| Crystal | Symmetry | Case | Theory | Remark | Result | experimental value |
|---|---|---|---|---|---|---|
| Sn2GeSeTe2 | P3m1 | - | PW91 | - | hole mass (harmonic mean over directions) 0.309 m_e | - |
| TiZrGe2Si2 | C2 | (100) surface plane, t_film = 8.7 Å | DFT-PBEsol | - | work function 4.1 eV | - |
| beta-AlCo | - | (110) surface plane, t_film = 5.9 Å | DFT (LDA) | - | surface energy 2.6 J/m2 | - |
| Al3In | I4/mmm | (100) surface, 8.4 Å film | PET-OMat-S (machine-learned potential) | - | surface energy 0.6 J/m2 | - |
| antifluorite Mg2Ge | Fm-3m | neutral Mg vacancy, 24-atom cell, Ge-rich | MACE-MPA-0+D3(BJ) (machine-learned potential) | - | formation energy 1.2 eV | - |
| SnSi3Ge4 | P-43m | - | DFT-PBE | - | energy of mixing from SiGe and SnGe in the F-43m structure 40.76 meV/atom | - |
| AgCo | R-3m | (11-20) surface plane, t_film = 8.1 Å | revPBE | doubtful: it includes the strain energy of another functional's geometry | surface energy 1.1 J/m2 | - |
| InSb | - | (110) surface plane, t_film = 4.7 Å | DFT-r2SCAN | - | electron affinity 3.8 eV | electron affinity = 4.59 eV (single crystal, (110) face, photoelectric threshold minus gap) |
| AlAuTe2 | P3m1 | (11-20) surface plane, t_film = 8.8 Å | BLYP | - | electron affinity 3.8 eV | - |
| Ge5Si3C2 | Cm | - | PET-MAD-S 1.6 (machine-learned potential) | - | formation energy 0.3 eV/atom | - |
| Sn2Si3Ge5 | Cm | Sb_Ge (site 2 of 5), 1/15 substitution | DFT-PBEsol | doubtful | substitution energy 0.6 eV | - |
| CdMgSSe | R3m | Br_S, 1/7 substitution | PET-OMat-S (machine-learned potential) | - | substitution energy 0.4 eV | - |
| Au2Li | P-3m1 | neutral V_Au, in-plane biaxial strain of +1.2%, (0001) orientation (pseudocubic {111}), 27-atom simulation cell, Li-rich growth conditions | DFT-PBEsol | - | formation energy 0.5 eV | - |
| ZnGeN2 | R3m | (11-20) surface plane, t_film = 6.4 Å | DFT-PBE | - | mean distance to the nearest neighbour 1.856 Å; distance between the film's outermost nuclei 5.377 Å; shortest distance between two atoms 1.759 Å | - |
| VTaO5 | P21/m | (001) surface plane, t_film = 12.4 Å | MS2 | - | calculated band gap 0.7 eV | - |
| NbW3S5Te3 | Cm | - | r2SCAN+D3(BJ) | doubtful: it includes the strain energy of another functional's geometry | formation energy -0.7 eV/atom | - |